We ran r2SCAN ΔSCF on r2SCAN+rVV10 geometries on a Br atom (bonded to 2 La of the surface; accepting 2 H bonds from O) of reacted HBr (split into Br (on La) and H (on O)) on hydroxylated (0001) surface of hexagonal La2O3 with 10.0 OH groups per nm² (coverage 0.83 per nm²) (remark: not checked against measurements; one of several forms of this termination; the surface is metastable, as it has a lower form; other products may be lower) and found that its initial-state component of the Br 3d5/2 binding energy shift with respect to Br bound to H in gaseous HBr is -2.93 eV.
When the Mg_Hf–Si_Hf pair in HfZrO4 (HZO) in Pc (polar orthorhombic phase, Hf and Zr in alternate (001) planes, charge -2) is calculated with DFT (r2SCAN), the Bader charge of one O atom 3.2 Å from the defect center (3rd highest of 3 distinct values at that distance) is -1.40 e, the QTAIM charge on one O atom 3.2 Å away from the defect center (2nd highest of the 3 different values there) is -1.33 e, the Bader charge of one O atom 3.2 Å from the defect center (highest of 3 distinct values at that distance) is -1.25 e, the Bader partial charge q on one zirconium atom lying 3.4 Å from the defect center is 2.65 e, the Bader partial charge q on one oxygen atom lying 3.8 Å from the defect center is -1.29 e and the Bader partial charge q on one oxygen atom lying 3.9 Å from the defect center is -1.30 e.
When an AbA/BcB/CaC/AbA/BcB/AbA-stacked 6-layer WSe2 (sites lettered from the bottom, anions in capitals) is calculated with rev-vdW-DF2 with spin-orbit coupling (remark: not checked against measurements), the fraction of the CBM state localized on layer 5 from the bottom is 2 % and the fraction of the CBM state localized on layer 6 from the bottom is 1 %.
We ran RPBE on rescaled r2SCAN geometries on an extra O atom in amorphous Ti38B25N37 (in one cell, at the highest saddle of the easiest endless path, with nearby atoms Ti 1.82, Ti 1.85, Ti 1.91 Å away, without zero-point energy) (remark: not checked against measurements; a most stable site has a host atom moved to another place, and a lower one may have been missed; for H in metallic glasses such barriers are mostly above the measured ones; a learned potential made the glass) and found that its diffusion barrier is 3.59 eV.
We ran HSE06-D3(BJ)//r2SCAN+rVV10 on the ligand transfer F* + SiCl4 → Cl* + SiFCl3, which hands Cl to a top Ga atom (originally bonded to 3 N and 3 F) on GaN(0001), with three F for every four top Ga atoms (1.40 nm² cell) (remark: r2SCAN+rVV10 missed its lab check on barriers; a higher saddle may lie on the way; a lower path may exist; other bonds change too; the polar slab has an unscreened field) and found that its intrinsic activation energy (relative to the adsorbed reactant) is 0.18 eV, its transition-state energy vs. reactants at infinite separation is -0.82 eV, its reverse activation barrier relative to an intermediate is 1.01 eV and its overall barrier height with desorption, max(Ej − Ei) for state j after state i is 1.00 eV.
We ran LAK on r2SCAN geometries on an O atom (bonded to 4 In; 2.94 Å from the defect) at interstitial H (charge -1; as a hydroxyl; nearest metals In at 2.6 Å, In at 2.6 Å, In at 3.0 Å, In at 3.0 Å and Ga at 3.2 Å) in amorphous InGaO_x (In/Ga = 3/1) (remark: such values missed their lab check; a learned potential made the glass; it may ionize in a larger cell; metals trap two of the electrons, and in HSE06 such forms are almost never as stable as charge +1; includes a lasting rearrangement of the glass) and found that its NQCC C_Q for ¹⁷O is -1.95 MHz.
We ran rev-vdW-DF2 on the band of the antisymmetric Hf-O stretch of O bonded to three Hf (mixed with the skeletal bend at Hf bonded to two Cl and four O; Hf-O stretch of O bonded to two Hf; one mode per cell) at the reacting site after the step O-H* + O-HfCl3* → (O)2HfCl2* + HCl (earlier: HfCl4 binds at O-H and loses Cl as HCl) on a-HfO2 with 6.7 surface OH sites per nm² (1.2 nm² cell) (remark: not checked against measurements; one small patch, and a learned potential made the glass; the product may have lower forms) and found that its out-of-plane IR intensity per cell is 0.0 km/mol.
When a layer of atomic O on the ferromagnetic Co(0001) surface (4.2 O atoms/nm²) is calculated with r2SCAN+rVV10 on rescaled rev-vdW-DF2 geometries (remark: the same calculation in rev-vdW-DF2 missed its lab check on pure metals), the layer adsorption energy per O atom, referenced to H2O(g) minus H2(g), exothermic negative is -0.36 eV.
When *RuO3 → *RuO2 + *O on Ru(0001) predosed with silicon to 15.7 atoms nm⁻² (1.02 nm² cell) is calculated with harmonic transition-state theory on RPBE//rev-vdW-DF2 (remark: the barrier may be far too high, as the path may not begin at the reactant's lowest pose; the layer is metastable; only an estimate, as no saddle converged), the log10 of the site-normalized backward rate constant in s⁻¹ at unit coverages, 300 °C is 1.9.
When the band of the rock of CH3 bonded to Si (the 3rd highest in wavenumber of 3 such; one mode per cell) at the reacting site after the step SiHMe3 → SiMe3* + H* on pristine Ir(111) (1.0 nm² cell) is calculated with rev-vdW-DF2 (remark: such values missed their lab check in r2SCAN+rVV10; the product may have lower forms), the ν̃_harm is 652 cm-1.
We ran LAK on r2SCAN geometries on a Zn atom (bonded to 4 O at 1.91 to 2.07 Å) in amorphous In-Zn oxide (In:Zn = 2:1) (defect-free, quenched sample 3) (remark: such values missed their lab check; a learned potential made the glass) and found that its C_Q (e²qQ/h) of ⁶⁷Zn is -14.6 MHz.
When interstitial C near the interface of Al2O3 on 4H-SiC(0001) (0.5 Å into the amorphous Al2O3 from interface 2, the C face, (000-1), of 4H-SiC against Al2O3, bonded to 1 C + 3 Si at charge +2, bonded to 2 Al + 1 C + 1 Si at charge -4, Fermi level at the VBM of 4H-SiC, against graphite) is calculated with hybrid DFT (HSE06) (remark: one site in one model; includes a wider rearrangement of the stack; its depth differs with its charge; not checked against measurements), the defect formation energy in charge state +2 is 0.08 eV and the defect formation energy in charge state +1 is 1.21 eV.
We ran DFT-PBEsol on H in place of O in the a-HfO2 stack between TiN(001) electrodes (1.8 Å from the electrode's outer plane at interface 1, at a site bonded to 2 Hf + 1 Ti, 8.6×10¹³ per cm²) (remark: one site in one model) and found that its defect-induced gain in Bader electrons of the electrode is 0.46 and its qB(H), the net Bader charge is -0.59 e.
We ran transition-state theory on r2SCAN+rVV10 on a single Zr adatom on Cu(111) (remark: this method missed its lab check on barriers; functionals disagree on its spin; only a scale, as the barrier is under 3 kT) and found that its k_hop per path along the easiest direction (T = 25 °C) is 9.1e+11 s⁻¹, its k_hop per path along the easiest direction (T = 100 °C) is 1e+12 s⁻¹, its k_hop per path along the easiest direction (T = 250 °C) is 1.1e+12 s⁻¹ and its k_hop per path along the easiest direction (T = 400 °C) is 1.2e+12 s⁻¹.
When the Hf_Ge–Si_Ge pair in alpha-quartz germania (charge +1, spin 1/2, about C1 symmetry, nucleus: O with 1 Si at 1.61 Å and 1 Ge at 1.76 Å, 2.57 Å from the atom with the most spin) is calculated with hybrid DFT (HSE06) (remark: HSE06, which gave the structure, may spread the hole too far), the integrated p spin density inside the atomic PAW sphere is 0.030 electrons.
We ran DD-RSH-CAM on Mo_Mg in cubic Mg3CdTe4 in P-43m (an ordered alloy) (remark: spin-orbit coupling matters here, and is left out; less sure for a partly filled d or f shell) and found that its E(2+/+) - E_VBM is 0.60 eV, its E_CBM - E(2+/+) is 2.76 eV, its E(+/0) - E_VBM is 1.35 eV, its E_CBM - E(+/0) is 2.00 eV, its E(0/-) - E_VBM is 2.40 eV and its E_CBM - E(0/-) is 0.96 eV.